Computed values

When Nb₃WMo₈ (space group Immm) is calculated with MACE-MPA-0 (machine-learned potential), the ΔHf is -0.09 eV per atom. When La₄PSe₃ (space group I4/mmm) is calculated with DFT-PBEsol, the ΔHf is -1.95 eV per atom. When SrAuAs (space group P-6m2) is calculated with DFT-HSE06 (remark: doubtful: it includes the strain energy of another functional's geometry), the ΔHf is -1.00 eV per atom. When Zr₃As₂ (space group Pnma) is calculated with DFT-PBEsol, the ΔHf is -1.13 eV per atom. We ran SevenNet-l3i5 (machine-learned potential) on Hf₃N₂ (space group R-3c) and found that its ΔHf is -1.45 eV per atom. We ran OFR2 on NiSeS (space group R-3m) (remark: doubtful: it includes the strain energy of another functional's geometry) and found that its ΔHf is -0.35 eV per atom. When a sheet of TaPdTe₂ (space group P2₁/c) (1 layer) is calculated with r²SCAN+D3(BJ), the ΔHf is -0.29 eV per atom. We ran DFT-r2SCAN on BaSrCdPBi (space group Cmc2₁) and found that its ΔHf is -1.02 eV per atom. We ran OFR2 on Al5N2PAs2 (space group Imm2) (remark: doubtful: it includes the strain energy of another functional's geometry) and found that its ΔHf is -0.71 eV per atom. When PdGeS₂Se (space group C2/m) is calculated with DFT (LDA) (remark: doubtful: it includes the strain energy of another functional's geometry), the ΔHf is -0.38 eV per atom. When VSnS₃Se (space group Ima2) is calculated with DFT-PBEsol, the ΔHf is -0.57 eV per atom. When SrPtAl2 (space group R-3m) is calculated with DFT-PBEsol, the ΔHf is -0.71 eV per atom.